Computed values

r²SCAN gives Rh1 Ru1 (space group R-3m) (remark: doubtful: it includes the strain energy of another functional's geometry) a relative energy vs. the P2/m polymorph of 54.52 meV/atom.
PBEsol predicts that ordered In$_{0.75}$Ga$_{0.25}$N (space group P6$_3$mc) has a relative energy vs. the P2/m polymorph of -271.7 meV/atom.